GaInSc4Y6N12 (C2/m) | MACE-MPA-0+D3(BJ) (machine-learned potential) (remark: doubtful: the cell and its end members may not have kept one structure) | ΔH_mix relative to Y3Sc2InN6 (P2/m) and Y3Sc2GaN6 (P2/m) -0.127 meV/atom